DFT results

orthorhombic GaAg2 in Cmcm by HSE06 hybrid DFT => mean atomic volume 17 Å³ per atom
beta-V2N in P-31m by HSE06 hybrid DFT => ΔH_f -1.1 eV per atom [lab value: formation enthalpy -264.5 kJ/mol (298 K)]
trigonal ZnSnTeSe in P3m1 by rev-vdW-DF2 => electron effective mass 0.47 m_0
Mn2FeIr2CoGa2 in P-4m2 by DFT-LDA => net magnetization 0.9 μB/atom